DFT results

elementary step WO(C6H6)* + * → WO* + C6H6* on W(110) by harmonic transition-state theory on RPBE//rev-vdW-DF2 (remark: an adsorbate's ring lies on the surface, and has nearly left its metal) → log₁₀ of the forward rate constant kf (s⁻¹) at 200 °C 4.9, log₁₀ of the forward rate constant kf (s⁻¹) at 300 °C 6.4, log₁₀ of the forward rate constant kf (s⁻¹) at 400 °C 7.5
the reaction CH3OH* → CH3O* + H* on Ir(111) precovered with 1.9 (Cp) per nm², 1.61 nm² cell by harmonic transition-state theory on RPBE//rev-vdW-DF2 (remark: the layer has a lower arrangement that the search missed) → log₁₀ of the forward rate constant kf (s⁻¹) at 200 °C 3.0, log₁₀ of the forward rate constant kf (s⁻¹) at 300 °C 4.5, log₁₀ of the forward rate constant kf (s⁻¹) at 400 °C 5.5, base-10 logarithm of the per-site reverse rate constant in s⁻¹ at 300 °C and unit coverages 8.6
ligand-loss step in which adsorbed Al(CH3CH(CH2)CH3)(Cp) sheds its CH3CH(CH2)CH3 ligand, which stays adsorbed, leaving Al(Cp)*, on the Al3Ti(110) surface terminated by Al by harmonic transition-state theory on rev-vdW-DF2 (remark: this method missed its lab check on barriers; no saddle, as the path falls straight to the products) → log₁₀ of the forward rate constant kf (s⁻¹) at 200 °C 10.4, log₁₀ of the forward rate constant kf (s⁻¹) at 300 °C 10.8, log₁₀ of the forward rate constant kf (s⁻¹) at 400 °C 11.1, base-10 logarithm of the per-site reverse rate constant in s⁻¹ at 300 °C and unit coverages 10.4
MoBr4(a) → MoBr3(a) + Br(a) on Si-terminated Mo3Si(110) predosed to a coverage of 7.4 Cl atoms/nm², 1.35 nm² cell by harmonic transition-state theory on optB88-vdW//rev-vdW-DF2 (remark: the same calculation in rev-vdW-DF2 missed its lab check on clean surfaces' barriers; the layer rearranges into a higher form than its reference, and a lower one may exist; may be too fast, as any rise to the separated fragments isn't counted) → log₁₀ of the forward rate constant kf (s⁻¹) at 200 °C 8.5, log₁₀ of the forward rate constant kf (s⁻¹) at 300 °C 9.1, log₁₀ of the forward rate constant kf (s⁻¹) at 400 °C 9.6
CH3CH* → CH3* + CH* on Hf/N-terminated HfN(100) by harmonic transition-state theory on r²SCAN+rVV10//rev-vdW-DF2 (remark: the same calculation in rev-vdW-DF2 missed its lab check on barriers) → log₁₀ of the forward rate constant kf (s⁻¹) at 200 °C -7.9, log₁₀ of the forward rate constant kf (s⁻¹) at 300 °C -4.3, log₁₀ of the forward rate constant kf (s⁻¹) at 400 °C -1.7, base-10 logarithm of the per-site reverse rate constant in s⁻¹ at 300 °C and unit coverages -4.5
elementary step cyclo-CH(O)CHCHCHCH* → (Cp)* + O* over Rh(100) by harmonic transition-state theory on rev-vdW-DF2 (remark: this method missed its lab check on barriers) → log₁₀ of the forward rate constant kf (s⁻¹) at 200 °C 6.7, log₁₀ of the forward rate constant kf (s⁻¹) at 300 °C 7.9, log₁₀ of the forward rate constant kf (s⁻¹) at 400 °C 8.7, base-10 logarithm of the per-site reverse rate constant in s⁻¹ at 300 °C and unit coverages -1.1
Ni(iPr-amd)2* → Ni(CH3CH(CH3)NC(CH3)NC(CH3)CH3)(iPr-amd)* + H* on Al/Ni-terminated NiAl(110) precovered with 3.0 C2H5 per nm², 1.64 nm² cell, iPr-amd: N,N'-diisopropylacetamidinate by harmonic transition-state theory on optB88-vdW//rev-vdW-DF2 (remark: the same calculation in rev-vdW-DF2 missed its lab check on clean surfaces' barriers; may be too fast, as any rise to the separated fragments isn't counted) → log₁₀ of the forward rate constant kf (s⁻¹) at 200 °C 3.6, log₁₀ of the forward rate constant kf (s⁻¹) at 300 °C 5.7, log₁₀ of the forward rate constant kf (s⁻¹) at 400 °C 7.1, log10 of the probability of reaction per impinging gas molecule at 300 °C, provided the layer does not block it -1.3
the reaction Al(acac)Cl* → AlCl* + acac* on Al/Cu-terminated θ-CuAl2(101), acac: acetylacetonate by harmonic transition-state theory on rev-vdW-DF2 (remark: this method missed its lab check on barriers; DFT didn't follow the whole path) → log₁₀ of the forward rate constant kf (s⁻¹) at 200 °C 2.4, log₁₀ of the forward rate constant kf (s⁻¹) at 300 °C 4.6, log₁₀ of the forward rate constant kf (s⁻¹) at 400 °C 6.1, base-10 logarithm of the per-site reverse rate constant in s⁻¹ at 300 °C and unit coverages 9.0
cyclo[CH2CH2CH2CH2CH2CH2]* + * → cyclo[CH2CH2CH2CH2CH2CH]* + H* on Mo/Si-terminated MoSi2(110) of the tetragonal polymorph by harmonic transition-state theory on rev-vdW-DF2 (remark: this method missed its lab check on barriers) → log₁₀ of the forward rate constant kf (s⁻¹) at 200 °C 2.8, log₁₀ of the forward rate constant kf (s⁻¹) at 300 °C 4.5, log₁₀ of the forward rate constant kf (s⁻¹) at 400 °C 5.7, base-10 logarithm of the per-site reverse rate constant in s⁻¹ at 300 °C and unit coverages 7.2, log10 of the probability of reaction per surface impingement from the gas at 300 °C -5.5
reaction Mo(CH2CHCH2)Cp(CO)2* → Mo(CH2CHCH2)Cp(CO)* + CO* on Mo(321) precovered with 6.6 CO per nm², 1.67 nm² cell by harmonic transition-state theory on optB88-vdW//rev-vdW-DF2 (remark: the same calculation in rev-vdW-DF2 missed its lab check on clean surfaces' barriers; an adsorbate's ring lies on the surface, and has nearly left its metal; the saddle has no imaginary mode on a rigid slab; the saddle is mainly another motion than the bond's breaking; may be too fast, as any rise to the separated fragments isn't counted) → log₁₀ of the forward rate constant kf (s⁻¹) at 200 °C 10.7, log₁₀ of the forward rate constant kf (s⁻¹) at 300 °C 11.1, log₁₀ of the forward rate constant kf (s⁻¹) at 400 °C 11.4
CH3NC(CH2)NCH2* → CH3NC(CH2)N* + CH2* on the Al/Cu-terminated η2-CuAl(001) surface, indexed with b < c < a by harmonic transition-state theory on r²SCAN+rVV10//rev-vdW-DF2 (remark: the same calculation in rev-vdW-DF2 missed its lab check on barriers) → log₁₀ of the forward rate constant kf (s⁻¹) at 200 °C -2.1, log₁₀ of the forward rate constant kf (s⁻¹) at 300 °C 0.6, log₁₀ of the forward rate constant kf (s⁻¹) at 400 °C 2.6, base-10 logarithm of the per-site reverse rate constant in s⁻¹ at 300 °C and unit coverages -6.7
HCOOH* dissociating to HCOO* + H* on Ru(0001) at 3.1 Me-amd/nm², 1.59 nm² cell, Me-amd: N,N'-dimethylacetamidinate by harmonic transition-state theory on r²SCAN+rVV10//rev-vdW-DF2 (remark: the same calculation in rev-vdW-DF2 missed its lab check on clean surfaces' barriers) → log₁₀ of the forward rate constant kf (s⁻¹) at 200 °C 13.0, log₁₀ of the forward rate constant kf (s⁻¹) at 300 °C 13.1, log₁₀ of the forward rate constant kf (s⁻¹) at 400 °C 13.1, base-10 logarithm of the per-site reverse rate constant in s⁻¹ at 300 °C and unit coverages 1.0
SiI3OCH3* → SiI2OCH3* + I* on Si-terminated ZrSi2(021) (c < a < b) by harmonic transition-state theory on optB88-vdW//rev-vdW-DF2 (remark: the same calculation in rev-vdW-DF2 missed its lab check on barriers) → log₁₀ of the forward rate constant kf (s⁻¹) at 200 °C 12.5, log₁₀ of the forward rate constant kf (s⁻¹) at 300 °C 12.5, log₁₀ of the forward rate constant kf (s⁻¹) at 400 °C 12.6, base-10 logarithm of the per-site reverse rate constant in s⁻¹ at 300 °C and unit coverages -4.1, log10 of the probability of reaction per surface impingement from the gas at 300 °C 0.0
CH3CHCH2* → CH3CHCH* + H* on Si/Ti-terminated Ti5Si3(0001) by harmonic transition-state theory on r²SCAN+rVV10//rev-vdW-DF2 (remark: the same calculation in rev-vdW-DF2 missed its lab check on barriers; run without spin, with rev-vdW-DF2's change with spin added; the program warned about an electronic state) → log₁₀ of the forward rate constant kf (s⁻¹) at 200 °C 6.8, log₁₀ of the forward rate constant kf (s⁻¹) at 300 °C 7.9, log₁₀ of the forward rate constant kf (s⁻¹) at 400 °C 8.7, base-10 logarithm of the per-site reverse rate constant in s⁻¹ at 300 °C and unit coverages -3.8, log10 of the probability of reaction per surface impingement from the gas at 300 °C 0.0
AlI3(ads) → AlI2(ads) + I(ads) on Al-terminated Al3Ta(110), CH3O-precovered at 8.6 nm⁻², 1.4 nm² cell by harmonic transition-state theory on rev-vdW-DF2 (remark: this method missed its lab check on clean surfaces' barriers; an adsorbed state may be short-lived; the layer has a lower arrangement that the search missed; the surface itself rearranges; only an estimate, as no saddle converged; may be too fast, as any rise to the separated fragments isn't counted) → log₁₀ of the forward rate constant kf (s⁻¹) at 200 °C 3.8, log₁₀ of the forward rate constant kf (s⁻¹) at 300 °C 5.3, log₁₀ of the forward rate constant kf (s⁻¹) at 400 °C 6.4
surface decomposition of CH3CHCHC(CH3)O* to CH3CCHC(CH3)O* + H* on the Al termination of Ni2Al3(10-11) by harmonic transition-state theory on RPBE//rev-vdW-DF2 → log₁₀ of the forward rate constant kf (s⁻¹) at 200 °C -5.4, log₁₀ of the forward rate constant kf (s⁻¹) at 300 °C -2.2, log₁₀ of the forward rate constant kf (s⁻¹) at 400 °C 0.0, base-10 logarithm of the per-site reverse rate constant in s⁻¹ at 300 °C and unit coverages 0.9, log10 of the probability of reaction per surface impingement from the gas at 300 °C -4.1
reaction AlH2(N(CH3)2)* → AlH(N(CH3)2)* + H* on Al-terminated D023-ZrAl3(110) by harmonic transition-state theory on optB88-vdW//rev-vdW-DF2 (remark: the same calculation in rev-vdW-DF2 missed its lab check on barriers) → log₁₀ of the forward rate constant kf (s⁻¹) at 200 °C 10.8, log₁₀ of the forward rate constant kf (s⁻¹) at 300 °C 11.3, log₁₀ of the forward rate constant kf (s⁻¹) at 400 °C 11.7, base-10 logarithm of the per-site reverse rate constant in s⁻¹ at 300 °C and unit coverages 12.1, log10 of the probability of reaction per surface impingement from the gas at 300 °C 0.0
CH3CO* → CH2CO* + H* on Al/Ru-terminated RuAl(110) by harmonic transition-state theory on r²SCAN+rVV10//rev-vdW-DF2 (remark: the same calculation in rev-vdW-DF2 missed its lab check on barriers; the slab's lower magnetic state isn't used) → log₁₀ of the forward rate constant kf (s⁻¹) at 200 °C 8.8, log₁₀ of the forward rate constant kf (s⁻¹) at 300 °C 9.5, log₁₀ of the forward rate constant kf (s⁻¹) at 400 °C 10.0, base-10 logarithm of the per-site reverse rate constant in s⁻¹ at 300 °C and unit coverages 8.3
dissociation of adsorbed AlH2(acac) into AlH(acac)* and H* on Pt(111), acac: acetylacetonate by harmonic transition-state theory on optB88-vdW//rev-vdW-DF2 (remark: the same calculation in rev-vdW-DF2 missed its lab check on barriers; the saddle is mainly another motion than the bond's breaking) → log₁₀ of the forward rate constant kf (s⁻¹) at 200 °C 11.6, log₁₀ of the forward rate constant kf (s⁻¹) at 300 °C 11.7, log₁₀ of the forward rate constant kf (s⁻¹) at 400 °C 11.8, log10 of the probability of reaction per surface impingement from the gas at 300 °C -4.0
reaction H2* → 2 H* on Al/Co-terminated CoAl(110) precovered with 14.3 Al per nm², 0.91 nm² cell by harmonic transition-state theory on r²SCAN+rVV10//rev-vdW-DF2 (remark: the same calculation in rev-vdW-DF2 missed its lab check on clean surfaces' barriers; an adsorbed state may be short-lived; the slab's lower magnetic state isn't used) → log₁₀ of the forward rate constant kf (s⁻¹) at 200 °C 4.2, log₁₀ of the forward rate constant kf (s⁻¹) at 300 °C 5.1, log₁₀ of the forward rate constant kf (s⁻¹) at 400 °C 5.8
reaction Pt(CH3)3(Cp)* → Pt(CH2)(CH3)2(Cp)* + H* on Si-terminated PtSi(011) (axes b < a < c) precovered with 5.7 I per nm², 1.58 nm² cell by harmonic transition-state theory on rev-vdW-DF2 (remark: this method missed its lab check on clean surfaces' barriers; the surface itself rearranges; may be too fast, as any rise to the separated fragments isn't counted) → log₁₀ of the forward rate constant kf (s⁻¹) at 200 °C -12.2, log₁₀ of the forward rate constant kf (s⁻¹) at 300 °C -8.1, log₁₀ of the forward rate constant kf (s⁻¹) at 400 °C -5.2
AlCl3* → AlCl2* + Cl* on Al3Sc(111) (Al/Sc-terminated) with 2.5 nm⁻² of preadsorbed acetylacetonate, 2.03 nm² cell, acac: acetylacetonate by harmonic transition-state theory on r²SCAN+rVV10//rev-vdW-DF2 (remark: the same calculation in rev-vdW-DF2 missed its lab check on clean surfaces' barriers; the layer rearranges into a higher form than its reference, and a lower one may exist; the barrier may be too high, as the path starts above the reactants' lowest state; may be too fast, as any rise to the separated fragments isn't counted) → log₁₀ of the forward rate constant kf (s⁻¹) at 200 °C 3.8, log₁₀ of the forward rate constant kf (s⁻¹) at 300 °C 5.3, log₁₀ of the forward rate constant kf (s⁻¹) at 400 °C 6.3
surface reaction cyclo[CCCHCHCH]* → CHCHCCCH* over the Co/Si-terminated (110) plane of CoSi2 by harmonic transition-state theory on optB88-vdW//rev-vdW-DF2 (remark: the same calculation in rev-vdW-DF2 missed its lab check on barriers; the surface itself rearranges; the barrier may be far too high, as the path may not begin at the reactant's lowest pose) → log₁₀ of the forward rate constant kf (s⁻¹) at 200 °C -7.4, log₁₀ of the forward rate constant kf (s⁻¹) at 300 °C -3.7, log₁₀ of the forward rate constant kf (s⁻¹) at 400 °C -1.1, log10(k_−1/s⁻¹), reverse step, T = 300 °C 0.7
reaction Ru(chd)(CO)* → Ru(chd)* + CO* on Ru/Si-terminated CsCl-type RuSi(110) precovered with 14.4 Si per nm², 0.97 nm² cell, chd: 1,3-cyclohexadiene by harmonic transition-state theory on RPBE//rev-vdW-DF2 (remark: the surface itself rearranges; the saddle has no imaginary mode on a rigid slab) → log₁₀ of the forward rate constant kf (s⁻¹) at 200 °C -2.4, log₁₀ of the forward rate constant kf (s⁻¹) at 300 °C 0.2, log₁₀ of the forward rate constant kf (s⁻¹) at 400 °C 2.0